First-principles data

half-Heusler FeTaSb by hybrid DFT (HSE06) -> calculated smallest direct gap 2.385 eV
monoclinic NaP2BiSe6 in P2_1, #4, biaxial ε∥ = +0.5%, (001) plane by DFT (PBE) -> calculated smallest direct gap 1.808 eV